DFT results

Crystal & Space group & Case & Theory & Remark & Result \\
\hline
RuCl2(CO)3* + Zn* → RuCl(CO)3* + ZnCl* on Ru(0001) (15.7 Zn/nm² precoverage) & - & periodic surface cell of 1.59 square nanometres & harmonic transition-state theory on optB88-vdW//rev-vdW-DF2 & the same calculation in rev-vdW-DF2 missed its lab check on clean surfaces' barriers; it may split as it lands; may be too fast, as any rise to the separated fragments isn't counted & log10 of the site-normalized forward rate constant in s⁻¹ at unit coverages, 200 °C 12.9; log10 of the site-normalized forward rate constant in s⁻¹ at unit coverages, 300 °C 12.9; log10 of the site-normalized forward rate constant in s⁻¹ at unit coverages, 400 °C 13.0 \\
isolated slab with 6 metal-atom layers built from bulk antipolar Pbca Hf0.5Zr0.5O2 in the (100) orientation & - & hkl relative to a 10.0 Å × 5.2 Å × 5.1 Å cell, alternating Hf and Zr cation planes, each surface covered with 2 HCl per 27 Å² cell & PBEsol on r2SCAN+rVV10 geometries & not checked against measurements; the bare film is only metastable & [E(slab + n HCl) − E(bare slab) − n E(HCl)]/n -1.727 eV \\
non-crystalline Ga-Zn oxide of metal composition Ga:Zn = 1:1 & - & O atom (bonded to 2 Ga and 1 Zn; 3.57 Å from the defect) at an O vacancy (charge 0; the missing O was bonded to 1 Ga and 2 Zn; nearest metals Zn at 1.4 Å, Ga at 1.7 Å, Zn at 1.9 Å, Ga at 3.1 Å and Ga at 3.4 Å) & r2SCAN & not checked against measurements; a learned potential made the glass; with the core hole its sign may differ & initial-state O 1s core-level binding energy shift relative to the O average in the defect-free film 0.36 eV; initial-state oxygen 1s core-electron binding energy minus that of the same atom without the defect -0.07 eV \\
wurtzite aluminum nitride & No. 186 & B incorporated on the Al sublattice neighboring H in an interstitial position, total spin moment of 1 μB in the 0 charge state and 0 μB in the -1 charge state, with a metastable structure in the -1 charge state & HISS + one-dimensional multiphonon theory with HSE06 coupling & one charge is never the lowest (negative U); such values missed their lab check badly, and real capture can be far faster & σ_n(T = 300 K) for direct multiphonon capture of an electron at a defect of charge 0 1.9e-14 cm² \\
α-cristobalite SiO2(101) with OSiMe3 and OH coverages of 2.4 and 2.4 nm⁻² & - & C atom (in C5H5F3O2; bonded to 3 F and C) of reacted trifluoroacetylacetone (enol) (turned into C6H8F3O2 (with CH3 from the slab, on Si)), adsorbed at a surface density of 0.61 × 10¹⁴ per cm² & HSE06 ΔSCF on r2SCAN+rVV10 geometries & not checked against measurements; one of several forms of this termination; other products may be lower & core-level C 1s binding-energy shift (relative to C bonded to 3 F and C in gaseous Htfac) -1.57 eV \\
clean m-HfO2(001) & - & surface Hf atom (bonded to 6 O, and to F of the adsorbate; 1.1 Å below the adsorbate-free surface's top heavy atom) beside intact adsorbed SiF4, adsorbed at a surface density of 0.95 × 10¹⁴ per cm² & r2SCAN on r2SCAN+rVV10 geometries & the surface is metastable, as it has a lower form; at best metastable, as a reacted form is lower; a bond of the surface opens & Hf Bader charge (ground state) 2.64 e; Q_Bader of Hf (final state, incl. core-hole charge) 2.79 e \\
(001)-oriented anatase TiO2 after surface hydroxylation (4.7 × 10¹⁴ terminal OH groups/cm²) & - & N atom (in H3N2; bonded to 2 H and N, and to Ti of the surface; accepting an H bond from O) of the adsorbed product of the step OH* + N2H4 → NHNH2* + H2O, adsorbed at a surface density of 0.78 × 10¹⁴ per cm² & PBEsol ΔSCF on r2SCAN+rVV10 geometries & not checked against measurements; the real surface's full reconstruction is left out; the product may have lower forms & N 1s XPS chemical shift referenced to the N atom bonded to N and 2 H in the free N2H4 molecule 0.27 eV \\
zb-AlN:Sr,Sn with Sr on 25% and Sn on 25% of cation sites & - & cell and ions relaxed to zero stress, single Al24Sr12Sn12N48 SQS cell & LDA & not checked against measurements & relative energy with respect to the wurtzite phase 86.4 meV per formula unit \\